DFT results

At the DFT (PBEsol) level, the (100) face of Sn$_{8}$ZnNi (C222) (d$_{slab}$ = 12.9 Å) shows a density of states within about 0.2 eV of the Fermi level of 0.501 states/eV per atom. According to DFT (LDA), the (110) surface of anatase IrO2 (I41/amd) (4.1 Å film) has a work function of 5.37 eV.